Simulation summary

According to rev-vdW-DF2, MoBr on Si-terminated Mo3Si(110) with 8.9 O atoms per nm² preadsorbed (simulation cell of 1.35 nm² in the surface plane) (remark: the surface itself rearranges; the layer rearranges into a lower form than its reference) has a nearest-neighbour Mo_ads–Si_surf distance of 2.37 Å, a d_min(Mo_ads-Mo_surf) of 2.77 Å and a r(Mo–Br) within the adsorbate of 2.39 Å.